wurtzite ZnO (P63mc), Cr on Zn's site, charge +2, spin 1, about C3v symmetry, nucleus: Zn with 4 O at 1.94 to 2.11 Å, 3.27 Å from the atom with the most spin, mean of 9 alike; r2SCAN on HSE06 geometries (remark: the isotropic part lacks core polarization); isotropic hyperfine coupling constant of ⁶⁷Zn: 3.37 MHz; ⁶⁷Zn anisotropic hyperfine constant b (A∥ = a + 2b): 0.23 MHz
IGZO (InGaZnO4) (P2/m), O_i-H_i associate, Ga and Zn ordered in rows, charge 0, spin 1/2, about C1 symmetry, nucleus: Zn with 5 O at 1.96 to 2.05 Å, 2.05 Å from the atom with the most spin; r2SCAN on HSE06 geometries (remark: this charge is never the stable one; the isotropic part lacks core polarization); isotropic hyperfine coupling constant of ⁶⁷Zn: -18.8 MHz; ⁶⁷Zn anisotropic hyperfine constant b (A∥ = a + 2b): 1.29 MHz